Computed values

InGa5P2As4 [Pm] by PBEsol -> effective mass of electrons 0.04 m_e
LiNbCoAl [P4̄3m] by r2SCAN -> mean atomic volume 13 A^3/atom
C₆H₁₀Te₆ [C2], P = 6 GPa by optB86b-vdW -> computed energy band gap 0.0 eV
Mg₂Sc₂O₅ [P6₃/mmc], under uniaxial strain of -4.5% in the [11̄00] direction, other dimensions fixed by r²SCANh -> computed minimum direct band gap 4.892 eV
Al₂NbVO₈ [Pmma], (001)-plane biaxial strain: -1.2% by r2SCAN -> computed energy band gap 3.3 eV
RbFeI3 [P63/mmc], spins 90° spiral by LDA -> total magnetic moment per atom 0.0 Bohr magnetons per atom
ordered Cs₀.₇₅Rb₀.₂₅Br [Im3̄m] by SCAN -> mean atomic volume 39 A^3/atom
TiPt₂Al₅ [I4/mmm], uniaxial strain ∥ [100]: -2.4% by r2SCAN -> c lattice constant 14.99 Å, ρ 7.952 g/cm^3, ⟨d_NN⟩ 2.592 Å, shortest Pt nearest-neighbour distance 2.514 Å, longest Pt–neighbour distance in the first coordination sphere 2.857 Å, mean strain normal to the load axis 0.650 %